DFT results

PBE run on (11-20)-oriented Al2Ga2InSb5 surface in R3m, #160, 6.7 Å thick film finished: γ_surf = 0.47 J/m²